Simulation summary

Formula, Space group, Method, Theoretical band gap [eV]
Hg5SeTe4, Cm, HSEsol, 0.00